Calculations on a two-atom system of uncharged Mo and Ba in free space (pair energy minus the sum of the isolated-atom energies, lowest state found) with scalar-relativistic MP2 (remark: not checked against measurements) yield an E_int at R = 1.4 Å of 50.20 eV, an E_int at R = 1.5 Å of 31.98 eV, an E_int at R = 1.6 Å of 19.86 eV, an E_int at R = 1.8 Å of 6.814 eV and an E_int at R = 2.6 Å of 0.627 eV.
With scalar-relativistic Hartree-Fock, we obtain for the isolated neutral Cd–Cd diatomic system (pair energy minus the sum of the isolated-atom energies, lowest state found) (remark: not checked against measurements) an E_int at R = 0.35 Å of 8859.6 eV, an E_int at R = 0.4 Å of 6115.5 eV, an E_int at R = 0.45 Å of 4423.4 eV, an E_int at R = 0.5 Å of 3295.6 eV, an E_int at R = 0.6 Å of 1886.0 eV and an E_int at R = 0.7 Å of 1083.0 eV.
Calculations on a two-atom system of uncharged Kr and Te in free space (pair energy minus the sum of the isolated-atom energies, lowest state found) with scalar-relativistic PBE0 (remark: not checked against measurements) yield an E_int at R = 2.2 Å of 2.611 eV, an E_int at R = 2.4 Å of 1.490 eV, an E_int at R = 2.6 Å of 1.100 eV, an E_int at R = 2.8 Å of 0.630 eV, an E_int at R = 3 Å of 0.315 eV and an E_int at R = 3.25 Å of 0.125 eV.
With scalar-relativistic PBE0, we obtain for an isolated pair of neutral Te and Os atoms (lowest electronic state found, relative to the separate atoms) (remark: not checked against measurements; lacks spin-orbit coupling, which matters here) an E_int at R = 1.2 Å of 130.1 eV, an E_int at R = 1.3 Å of 84.78 eV, an E_int at R = 1.4 Å of 54.16 eV, an E_int at R = 1.5 Å of 33.69 eV, an E_int at R = 1.6 Å of 20.29 eV and an E_int at R = 1.8 Å of 5.918 eV.
Calculations on an isolated pair of neutral Rb and Os atoms (lowest electronic state found, relative to the separate atoms) with scalar-relativistic PBE0 (remark: not checked against measurements; lacks spin-orbit coupling, which matters here) yield an E_int at R = 1.8 Å of 5.619 eV, an E_int at R = 2 Å of 2.176 eV, an E_int at R = 2.2 Å of 0.386 eV, an E_int at R = 2.4 Å of -0.511 eV and an E_int at R = 2.6 Å of -1.017 eV.
Calculations on a two-atom system of uncharged Na and Ti in free space (pair energy minus the sum of the isolated-atom energies, lowest state found) with scalar-relativistic CCSD(T) (remark: not checked against measurements) yield an E_int at R = 0.4 Å of 1072.5 eV, an E_int at R = 0.45 Å of 765.8 eV, an E_int at R = 0.5 Å of 555.6 eV, an E_int at R = 0.6 Å of 312.0 eV, an E_int at R = 0.7 Å of 190.9 eV and an E_int at R = 0.8 Å of 126.0 eV.
With scalar-relativistic LDA, we obtain for an isolated pair of neutral S and As atoms (lowest electronic state found, relative to the separate atoms) (remark: not checked against measurements) an E_int at R = 1.8 Å of -4.433 eV and an E_int at R = 2 Å of -5.296 eV.
With scalar-relativistic ωB97M-V, we obtain for a two-atom system of uncharged As and Br in free space (pair energy minus the sum of the isolated-atom energies, lowest state found) (remark: not checked against measurements) an E_int at R = 0.6 Å of 1052.2 eV, an E_int at R = 0.7 Å of 583.1 eV, an E_int at R = 0.8 Å of 340.1 eV, an E_int at R = 0.9 Å of 210.2 eV, an E_int at R = 1 Å of 135.3 eV and an E_int at R = 1.1 Å of 88.81 eV.
With scalar-relativistic CCSD(T), we obtain for a two-atom system of uncharged Xe and Ir in free space (pair energy minus the sum of the isolated-atom energies, lowest state found) (remark: not checked against measurements) an E_int at R = 0.45 Å of 6135.4 eV, an E_int at R = 0.5 Å of 4429.1 eV, an E_int at R = 0.6 Å of 2476.7 eV, an E_int at R = 0.7 Å of 1434.7 eV, an E_int at R = 0.8 Å of 858.2 eV and an E_int at R = 0.9 Å of 534.4 eV.
With scalar-relativistic CCSD(T), we obtain for a two-atom system of uncharged Ru and Re in free space (pair energy minus the sum of the isolated-atom energies, lowest state found) (remark: not checked against measurements; lacks spin-orbit coupling, which matters here; less sure, as one determinant describes the pair poorly) an E_int at R = 1.8 Å of -0.511 eV.
With scalar-relativistic Hartree-Fock, we obtain for a two-atom system of uncharged Ar and Re in free space (pair energy minus the sum of the isolated-atom energies, lowest state found) (remark: not checked against measurements) an E_int at R = 0.7 Å of 602.9 eV, an E_int at R = 0.8 Å of 369.5 eV and an E_int at R = 0.9 Å of 230.9 eV.
Calculations on a two-atom system of uncharged Xe and Ta in free space (pair energy minus the sum of the isolated-atom energies, lowest state found) with scalar-relativistic LDA (remark: not checked against measurements; lacks spin-orbit coupling, which matters here) yield an E_int at R = 2 Å of 5.590 eV, an E_int at R = 2.2 Å of 2.135 eV, an E_int at R = 2.4 Å of 0.652 eV, an E_int at R = 2.6 Å of 0.068 eV, an E_int at R = 2.8 Å of -0.136 eV and an E_int at R = 3 Å of -0.194 eV.
With scalar-relativistic r2SCAN, we obtain for a two-atom system of uncharged Kr and In in free space (pair energy minus the sum of the isolated-atom energies, lowest state found) (remark: not checked against measurements) an E_int at R = 0.3 Å of 10506.1 eV, an E_int at R = 0.35 Å of 7147.2 eV, an E_int at R = 0.4 Å of 5052.7 eV, an E_int at R = 0.45 Å of 3558.9 eV, an E_int at R = 0.5 Å of 2577.1 eV and an E_int at R = 0.6 Å of 1466.5 eV.
With scalar-relativistic LDA, we obtain for the isolated neutral Ag–Ag diatomic system (pair energy minus the sum of the isolated-atom energies, lowest state found) (remark: not checked against measurements) an E_int at R = 2.4 Å of -2.269 eV.
With scalar-relativistic CCSD(T), we obtain for a two-atom system of uncharged Nb and La in free space (pair energy minus the sum of the isolated-atom energies, lowest state found) (remark: not checked against measurements) an E_int at R = 1.4 Å of 46.27 eV, an E_int at R = 1.5 Å of 28.33 eV, an E_int at R = 1.6 Å of 16.48 eV and an E_int at R = 1.8 Å of 3.666 eV.
Calculations on a two-atom system of uncharged Na and Cr in free space (pair energy minus the sum of the isolated-atom energies, lowest state found) with scalar-relativistic LDA (remark: not checked against measurements) yield an E_int at R = 1 Å of 54.55 eV, an E_int at R = 1.1 Å of 35.27 eV, an E_int at R = 1.2 Å of 23.07 eV, an E_int at R = 1.3 Å of 14.88 eV, an E_int at R = 1.4 Å of 9.711 eV and an E_int at R = 1.5 Å of 6.406 eV.
With scalar-relativistic PBE0, we obtain for a two-atom system of uncharged S and Ar in free space (pair energy minus the sum of the isolated-atom energies, lowest state found) (remark: not checked against measurements) an E_int at R = 2.8 Å of 0.169 eV, an E_int at R = 3 Å of 0.074 eV and an E_int at R = 3.25 Å of 0.022 eV.
Calculations on a two-atom system of uncharged Ta and Bi in free space (pair energy minus the sum of the isolated-atom energies, lowest state found) with scalar-relativistic CCSD(T) (remark: not checked against measurements) yield an E_int at R = 1 Å of 353.6 eV and an E_int at R = 1.1 Å of 228.9 eV.
Calculations on an isolated pair of neutral Nb and Mo atoms (lowest electronic state found, relative to the separate atoms) with scalar-relativistic r2SCAN (remark: not checked against measurements) yield an E_int at R = 1.3 Å of 34.64 eV, an E_int at R = 1.4 Å of 18.03 eV, an E_int at R = 1.5 Å of 8.025 eV, an E_int at R = 1.6 Å of 2.257 eV, an E_int at R = 1.8 Å of -2.136 eV and an E_int at R = 2 Å of -2.998 eV.
Calculations on an isolated pair of neutral Tc and Sn atoms (lowest electronic state found, relative to the separate atoms) with scalar-relativistic MP2 (remark: not checked against measurements) yield an E_int at R = 1.8 Å of 6.461 eV, an E_int at R = 2.2 Å of -0.752 eV and an E_int at R = 2.4 Å of -1.521 eV.
Calculations on the isolated neutral Sr–Sr diatomic system (pair energy minus the sum of the isolated-atom energies, lowest state found) with scalar-relativistic MP2 (remark: not checked against measurements) yield an E_int at R = 0.3 Å of 9133.6 eV, an E_int at R = 0.5 Å of 2270.3 eV, an E_int at R = 0.6 Å of 1224.8 eV, an E_int at R = 0.7 Å of 726.0 eV, an E_int at R = 0.8 Å of 463.5 eV and an E_int at R = 0.9 Å of 308.4 eV.
Calculations on a two-atom system of uncharged Na and Sr in free space (pair energy minus the sum of the isolated-atom energies, lowest state found) with scalar-relativistic ωB97M-V (remark: not checked against measurements) yield an E_int at R = 1.1 Å of 59.35 eV, an E_int at R = 1.2 Å of 42.44 eV, an E_int at R = 1.3 Å of 30.46 eV, an E_int at R = 1.4 Å of 21.80 eV, an E_int at R = 1.5 Å of 15.78 eV and an E_int at R = 1.6 Å of 11.62 eV.
Calculations on an isolated pair of neutral Ti and Xe atoms (lowest electronic state found, relative to the separate atoms) with scalar-relativistic Hartree-Fock (remark: not checked against measurements) yield an E_int at R = 1.2 Å of 91.76 eV, an E_int at R = 1.3 Å of 65.44 eV, an E_int at R = 1.4 Å of 46.84 eV, an E_int at R = 1.5 Å of 34.06 eV, an E_int at R = 1.6 Å of 25.00 eV and an E_int at R = 1.8 Å of 13.47 eV.
With scalar-relativistic ωB97M-V, we obtain for an isolated pair of neutral Ca and Pt atoms (lowest electronic state found, relative to the separate atoms) (remark: not checked against measurements) an E_int at R = 0.7 Å of 674.5 eV, an E_int at R = 0.8 Å of 394.2 eV and an E_int at R = 0.9 Å of 236.0 eV.
With scalar-relativistic ωB97M-V, we obtain for a two-atom system of uncharged P and As in free space (pair energy minus the sum of the isolated-atom energies, lowest state found) (remark: not checked against measurements) an E_int at R = 1.8 Å of -3.660 eV and an E_int at R = 2 Å of -4.290 eV.
With scalar-relativistic ωB97M-V, we obtain for a two-atom system of uncharged Al and Tl in free space (pair energy minus the sum of the isolated-atom energies, lowest state found) (remark: not checked against measurements) an E_int at R = 0.25 Å of 9877.7 eV, an E_int at R = 0.3 Å of 6345.0 eV, an E_int at R = 0.35 Å of 4282.5 eV, an E_int at R = 0.4 Å of 2993.9 eV, an E_int at R = 0.45 Å of 2138.0 eV and an E_int at R = 0.5 Å of 1554.1 eV.
Calculations on an isolated pair of neutral K and Cu atoms (lowest electronic state found, relative to the separate atoms) with scalar-relativistic Hartree-Fock (remark: not checked against measurements) yield an E_int at R = 0.2 Å of 10323.0 eV, an E_int at R = 0.25 Å of 6366.5 eV, an E_int at R = 0.3 Å of 4087.8 eV, an E_int at R = 0.35 Å of 2751.4 eV, an E_int at R = 0.4 Å of 1939.5 eV and an E_int at R = 0.45 Å of 1419.1 eV.
With scalar-relativistic PBE0, we obtain for a two-atom system of uncharged Sc and I in free space (pair energy minus the sum of the isolated-atom energies, lowest state found) (remark: not checked against measurements) an E_int at R = 1.2 Å of 84.66 eV, an E_int at R = 1.3 Å of 58.14 eV, an E_int at R = 1.4 Å of 40.17 eV, an E_int at R = 1.5 Å of 27.40 eV, an E_int at R = 1.6 Å of 17.97 eV and an E_int at R = 1.8 Å of 6.443 eV.
Calculations on a two-atom system of uncharged Sc and Hg in free space (pair energy minus the sum of the isolated-atom energies, lowest state found) with scalar-relativistic PBE0 (remark: not checked against measurements) yield an E_int at R = 0.7 Å of 729.3 eV, an E_int at R = 0.8 Å of 433.0 eV, an E_int at R = 0.9 Å of 267.5 eV, an E_int at R = 1 Å of 170.7 eV, an E_int at R = 1.1 Å of 111.5 eV and an E_int at R = 1.2 Å of 74.13 eV.
Calculations on a two-atom system of uncharged O and Ir in free space (pair energy minus the sum of the isolated-atom energies, lowest state found) with scalar-relativistic ωB97M-V (remark: not checked against measurements; lacks spin-orbit coupling, which matters here) yield an E_int at R = 0.8 Å of 150.6 eV, an E_int at R = 0.9 Å of 84.44 eV, an E_int at R = 1 Å of 46.63 eV, an E_int at R = 1.1 Å of 24.19 eV, an E_int at R = 1.2 Å of 10.73 eV and an E_int at R = 1.3 Å of 2.863 eV.
With scalar-relativistic ωB97M-V, we obtain for an isolated pair of neutral B and Ni atoms (lowest electronic state found, relative to the separate atoms) (remark: not checked against measurements) an E_int at R = 0.8 Å of 47.01 eV, an E_int at R = 0.9 Å of 25.66 eV, an E_int at R = 1 Å of 13.73 eV, an E_int at R = 1.1 Å of 6.729 eV, an E_int at R = 1.2 Å of 2.493 eV and an E_int at R = 1.3 Å of -0.063 eV.
With scalar-relativistic r2SCAN, we obtain for an isolated pair of neutral Cr atoms (lowest electronic state found, relative to the separate atoms) (remark: not checked against measurements) an E_int at R = 0.2 Å of 10713.8 eV, an E_int at R = 0.25 Å of 6567.5 eV, an E_int at R = 0.3 Å of 4199.8 eV, an E_int at R = 0.35 Å of 2815.5 eV, an E_int at R = 0.4 Å of 1976.7 eV and an E_int at R = 0.45 Å of 1440.9 eV.